Calculated properties

4H-silicon carbide, interstitial H (H$_{i}$), 4H polytype, charge 0, spin 1/2, about C3v symmetry, nucleus: Si with 4 C at 1.88 to 1.90 Å, 3.65 Å from the atom with the most spin, mean of 3 alike by DD-PBE0 on HSE06 geometries (remark: this charge is never the stable one; the isotropic part lacks core polarization) → isotropic ²⁹Si hyperfine coupling a -9.35 MHz, axial ²⁹Si hyperfine coupling b (A∥ = a + 2b) -0.69 MHz
diamond cubic silicon (space group #227), Zn–Fe defect pair (Zn$_{Si}$–Fe$_{i}$), charge 0, spin 2, about Cs symmetry, nucleus: Si with 4 Si at 2.34 to 2.36 Å, 4.81 Å from the atom with the most spin, mean of 2 alike by DD-PBE0 on HSE06 geometries (remark: the isotropic part lacks core polarization) → isotropic ²⁹Si hyperfine coupling a -6.28 MHz, axial ²⁹Si hyperfine coupling b (A∥ = a + 2b) -1.55 MHz
quartz (silicon dioxide) (space group #154), substitutional Ge impurity at the Si site (Ge$_{Si}$), charge -1, spin 1/2, about C1 symmetry, nucleus: Si with 4 O at 1.58 to 1.63 Å, 3.22 Å from the atom with the most spin by HSE06 (remark: a lower, rearranged state exists; the isotropic part lacks core polarization) → isotropic ²⁹Si hyperfine coupling a -26.4 MHz, axial ²⁹Si hyperfine coupling b (A∥ = a + 2b) -1.24 MHz
zincblende Si$_{0.5}$Ge$_{0.5}$, interstitial C (C$_{i}$), an ordered alloy, charge +1, spin 1/2, about C2v symmetry, nucleus: Si with 1 C at 1.84 Å and 3 Ge at 2.38 to 2.52 Å, 1.84 Å from the atom with the most spin, mean of 2 alike by PBEsol on HSE06 geometries (remark: sensitive to the k-mesh; rough, as it's sensitive to the k-mesh; the isotropic part lacks core polarization) → isotropic ²⁹Si hyperfine coupling a 8.52 MHz, axial ²⁹Si hyperfine coupling b (A∥ = a + 2b) 0.40 MHz